{"formula": "O vacancy near the interface of m-ZrO2(001) on a-SiO2", "case": "in monoclinic ZrO2, 3.5 Å from interface 2, at a 3-Zr coordinated site", "xc": "HSE06 hybrid DFT", "remark": "one site in one model; shallow levels aren't counted; the defect moves or rebonds away from this site; a nearby site is lower; a lower state of another sort isn't counted", "stable charge with the Fermi level at the VBM of monoclinic ZrO2 [e]": 2, "stable charge with the Fermi level at the CBM of monoclinic ZrO2 [e]": 0.00}